DFT results

| compound | space group | system | theory | remark | result |
|---|---|---|---|---|---|
| fluorinated (-111) face of monoclinic-phase HfO2 carrying 18.3 fluorine atoms per square nanometer | - | N atom (bonded to 2 C and Hf, and to Hf of the surface; N-C 1.47 to 1.48 Å, N-Hf 2.30 Å, N-surface Hf 2.45 Å) of intact adsorbed Hf(NMe2)4, surface coverage 0.76 nm⁻² | PBEsol ΔSCF on r²SCAN+rVV10 geometries | not checked against measurements; the surface is metastable, as it has a lower form; a bond of the surface opens | N 1s binding energy shift relative to N bonded to 2 C and one Hf in gas-phase TDMAH 1.82 eV |
| the reaction cyclo[CCH(O)CH2CH2CCHCH2CH]* → cyclo[CCH(O)CH2CH2CCHCHCH]* + H* on Rh(211) | - | - | r²SCAN+rVV10//rev-vdW-DF2 | not checked against measurements; the slab's lower magnetic state isn't used | reaction energy with each species adsorbed separately -0.74 eV |
| non-crystalline SiO2 with 4.1 surface OH groups per square nanometer | - | reaction Mo(CO)6 → Mo(CO)5* + CO at a full inhibitor layer of CF3COOH (bound by CF3COOH + OH* → C2O2F3* + H2O; 3.4 per nm²), less one molecule per cell,, 1.45 nm² periodic slab model | r²SCAN+rVV10 | one patch of a glass that a learned potential made; the slab has a lower form | Bader charge of the reacting O atom at the transition state -1.68 e; Bader charge of the reacting Mo atom at the transition state 1.42 e; Bader charge of the reacting C atom at the transition state 1.18 e |
| GaMe3 adsorbed on a free monolayer of WS2 | - | associative (non-dissociative) adsorption at 0.72 nm⁻² | rev-vdW-DF2//r²SCAN+rVV10 | not checked against measurements | ΔE_ads (negative means binding) -0.46 eV |
| hydroxylated m-ZrO2(-111) with 4.5 bridging OH/nm² | - | reaction O-H* + Ru(tmm)(CO)3 → O-Ru(CO)3(tmm·H)* (Ru(tmm)(CO)3 = tricarbonyl(trimethylenemethane)ruthenium) at a full inhibitor layer of 3-hexyne (bound by hexyne + H* → C6H11*; 3.0 per nm²), 1.33 nm² periodic slab model | r²SCAN+rVV10 | - | H–C distance between the reacting atoms in the transition state 1.40 Å; Ru–O distance between the reacting atoms in the transition state 2.16 Å; O–H distance between the reacting atoms in the transition state 1.20 Å; Ru–C distance between the reacting atoms in the transition state 3.26 Å |
| atomic Br adsorbed on N-terminated ε-TaN(10-11) | - | - | detailed balance with unit sticking on rev-vdW-DF2 | this method missed its lab check on binding energies | log10(kd/s⁻¹) for desorption at 200 °C -31.3; log10(kd/s⁻¹) for desorption at 300 °C -23.4; log10(kd/s⁻¹) for desorption at 400 °C -17.8 |
| the transition state of the gas-phase protolysis Ru(dmpd)2 + HCOOH → Ru(HCOO)(dmpd) + Hdmpd | - | singlet path; Hdmpd: 2,4-dimethyl-1,3-pentadiene, dmpd: 2,4-dimethylpentadienyl | ωB97X-D3(BJ) | - | imag. freq. (abs. value) 1279 cm^-1; Ru–H distance for the extra bond between the two reactants 2.14 Å; Mayer bond order of the additional Ru–H bond between the two reactants 0.14; sum of Hirshfeld atomic charges Σq over the fragment from reactant 1 0.09 e |
| clean Cu(111) surface | - | Cl atom (in Cl4Mo; bonded to Mo, and to 2 Cu of the surface; one of 2 alike) of the adsorbed product of the step MoCl5 → MoCl4* + Cl*, surface coverage 1.14 nm⁻² | PBEsol ΔSCF on r²SCAN+rVV10 geometries | its lab check passed, but had no case like this; the product may have lower forms | Cl 2p3/2 XPS peak position on a Fermi-referenced binding-energy scale calibrated with one measured line 198.54 eV |
| clean Ru(0001) surface | - | C atom (bonded to H and 2 C, and to Ru of the surface; one of 2 alike) of intact adsorbed pyridine, surface coverage 0.99 nm⁻² | r²SCAN+rVV10 | - | length of the C–H bond 1.08 Å; length of the shortest carbon–carbon bond 1.43 Å; maximum bond distance r_max(C–C) 1.44 Å; adsorbate–surface C–Ru bond length 2.15 Å; height along the surface normal, measured from the adsorbate-free slab's topmost heavy atom 2.2 Å |
| amorphous-phase InGaZnO4 | - | In atom (bonded to 6 O at 2.13 to 2.20 Å), quenched sample no. 7, free of defects | DFT-r2SCAN | such values missed their lab check, which had only other elements; a learned potential made the glass | nuclear quadrupole interaction constant C_Q(¹¹⁵In) 191 MHz; EFG asymmetry parameter η 0.20 |
| a-In–Ga–Zn–O with cation ratio In:Ga:Zn = 4:1:1 | - | H atom (neighbours Zn at 1.74 Å (which has 4 O), In at 2.08 Å (5 O), In at 2.09 Å (5 O); nearest O at 2.58 and 2.72 Å) at an O vacancy holding one H (charge 0; as H on metal; the missing O was bonded to 3 In and 1 Zn; nearest metals Zn at 1.6 Å, In at 2.1 Å, In at 2.2 Å, In at 3.6 Å and In at 3.6 Å) | LAK on r²SCAN geometries | a learned potential made the glass; this form is never the stable one in HSE06 | s-projected atomic spin population (PAW sphere) 0.002 electrons |
| SiH2(NEt2)2 adsorbed on hydroxylated anatase TiO2(001), with 4.7 terminal OH per nm² | - | coverage 0.39 per nm², reacted: its Si on 1 O, rearranged, and in the adsorbate 1 Si-H bond opened and 1 N-H bond formed, and in the surface 1 O-H bond opened and 1 O-H bond formed | r²SCAN+rVV10 | not checked against measurements; electrons probably enter the slab's conduction band, so it's sensitive to the cell and method; the real surface's reconstruction is left out; other products may be lower | reactive chemisorption energy, gas-phase reference (negative = exothermic) -1.90 eV |
| reaction Mo((CH3)3CN)2(N(CH3)2)2* → Mo(CH3C(CH2)(CH3)N)((CH3)3CN)(N(CH3)2)2* + H* on Mo(110) precovered with 4.6 O per nm² | - | periodic surface cell of 1.75 square nanometres | harmonic transition-state theory on r²SCAN+rVV10//rev-vdW-DF2 | the same calculation in rev-vdW-DF2 missed its lab check on clean surfaces' barriers; may be too fast, as any rise to the separated fragments isn't counted | log10(k1/s⁻¹), forward step, T = 200 °C 1.6; log10(k1/s⁻¹), forward step, T = 300 °C 3.5; log10(k1/s⁻¹), forward step, T = 400 °C 4.8; common logarithm of the reaction probability per surface collision from the gas phase at 300 °C, layer blocking not included 0.0 |
| hydroxylated wurtzite ZnO(0001), with 5.6 bridging OH per nm² | - | reaction OH* + BuSH → SBu* + H2O (BuSH = butanethiol), 1.08 nm² cell, gas at 10 Pa | transition-state theory on rev-vdW-DF2//r²SCAN+rVV10 | this method missed its lab check on sticking probabilities; an upper limit; no saddle was found; the polar slab has an unscreened field; with estimated vibrations | lg of the reactive collision probability at the surface at 250 °C 0.0 |
| amorphous In-Ga-Zn oxide (In:Ga:Zn = 1:2:1) | - | O atom (neighbours Ga at 1.88 Å (which has 5 O), Zn at 1.89 Å (3 O), Zn at 2.11 Å (4 O), In at 2.36 Å (6 O); 2.41 Å from the defect) at an O vacancy holding one H (charge +1; as H on metal; the missing O was bonded to 1 Ga and 3 Zn; nearest metals Zn at 1.7 Å, Zn at 1.9 Å, Zn at 2.1 Å, Ga at 2.7 Å and In at 3.5 Å) | LAK on r²SCAN geometries | such values missed their lab check; a learned potential made the glass; the sign means little, as η is near 1 | ¹⁷O C_Q 2.91 MHz; EFG asymmetry parameter η 0.85 |
| W | Im-3m | interstitial B, most stable site, B next to 6 W, B taken from α-rhombohedral B | RPBE on rescaled r²SCAN geometries | the same calculation in r2SCAN missed its lab check on heats of solution | E_sol (no ZPE) 2.03 eV |